- NaY2AgSe4 (P2/m), at 3 GPa: r²SCAN longest distance from Ag to its first shell of neighbours 2.904 Å, change in volume -5.110 %